First-principles data

| crystal | case | theory | remark | oxygen-17 quadrupolar coupling C_Q [MHz] | ηQ |
|---|---|---|---|---|---|
| am-InGaZnO4 | O atom (bonded to 1 In, 1 Ga and 1 Zn; 3.90 Å from the defect) at interstitial H (charge +1; as a hydroxyl; nearest metals Zn at 2.5 Å, Ga at 2.5 Å, In at 2.6 Å, Zn at 2.6 Å and In at 2.9 Å) | DFT (r2SCAN) | such values missed their lab check; a learned potential made the glass; includes a lasting rearrangement of the glass; the sign means little, as η is near 1 | 3.59 | 0.96 |